DFT results

| Crystal | Symmetry | Case | Method | Remark | Surface energy [J/m²] |
|---|---|---|---|---|---|
| GaAlAsSb | Pmc21 | (010) surface, 21.6 Å film | HSE | - | 0.49 |
| Sc$_3$FeC$_4$ (010) | No. 71 | d$_{slab}$ = 10.8 Å | HSE | doubtful: it includes the strain energy of another functional's geometry | 2.37 |
| Ni4S | P-421c | (001) surface, 5.0 Å film | MS1 | doubtful: it includes the strain energy of another functional's geometry | 1.29 |
| MnSb$_2$ (111) | No. 205 | d$_{slab}$ = 7.5 Å | HSE | doubtful: it includes the strain energy of another functional's geometry | 0.53 |
| TiNb$_2$Ge$_6$ (001) | No. 21 | d$_{slab}$ = 13.5 Å | MACE-MPA-0 (machine-learned potential) | - | 1.57 |
| BaSr$_3$Sb$_2$O (100) | No. 107 | d$_{slab}$ = 12.4 Å | BLYP+D3 | doubtful: it includes the strain energy of another functional's geometry | 0.97 |
| AuInBi (11$\bar{2}$0) | No. 186 | d$_{slab}$ = 9.0 Å | r²SCAN | - | 0.32 |
| Mg$_2$RhAu (110) | No. 123 | d$_{slab}$ = 9.1 Å | WC | doubtful: it includes the strain energy of another functional's geometry | 1.49 |
| BaPd$_2$Al$_5$ (010) | No. 71 | d$_{slab}$ = 18.3 Å | r2SCAN+SOC | doubtful: it includes the strain energy of another functional's geometry | 1.15 |
| Au3Ag2In | Pmmn | (100) surface, 4.8 Å film | r²SCAN | - | 0.74 |
| Zn3Sb2 | P-1 | (100) surface, 8.4 Å film | r²SCAN | - | 0.35 |
| YAu$_2$Al$_2$ (100) | No. 139 | d$_{slab}$ = 10.2 Å | TM | doubtful: it includes the strain energy of another functional's geometry | 1.56 |